Simulation summary

An Al atom (in C2H7AlN; bonded to N and C, and to 3 N of the surface) of the adsorbed product of the step N-AlEt2* + NH3 → N-AlEt(NH2)* + C2H6 (earlier: AlEt3 monomer binds at N-H and loses Et as C2H6) on β-Si3N4(0001) (6.0 NH2/nm², 6.0 NH/nm²) (coverage 0.67 per nm²) was studied in r2SCAN ΔSCF on r2SCAN+rVV10 geometries (remark: its lab check passed, but had no case like this; its calibration, in a metal, may not carry over; the product may have lower forms), where its aluminum 2p3/2 ionisation energy referred to the adsorbate-free surface's vacuum level after calibration against a single measured line equals 76.97 eV.

A gain peak (mostly the C-H stretch of CH3 bonded to O) in the infrared difference spectrum (after less before, reacting groups only, field normal to the surface, 20 cm-1 line width) of the step O-H* + Hf(MeCp)2Me(OMe) → O-Hf(MeCp)2(OMe)* + CH4 on hydroxylated α-Al2O3(0001) (15.3 bridging OH/nm²) (1.4 nm² cell) was studied in r2SCAN+rVV10 (remark: such values missed their lab check in r2SCAN+rVV10; the product may have lower forms), where its vibrational frequency in the harmonic approximation equals 3002 cm^-1.